Formula  Case  Theory  Remark  Energy of the transition state less that on the clean surface, both relative to the gas [eV]
reaction N2O* → NO* + N* on Rh(111) precovered with 1.3 hfac per nm²  1.57 nm² cell, hfac: hexafluoroacetylacetonate  optB88-vdW//rev-vdW-DF2  the same calculation in rev-vdW-DF2 missed its lab check on clean surfaces' barriers; the clean surface's cell may differ in width  0.08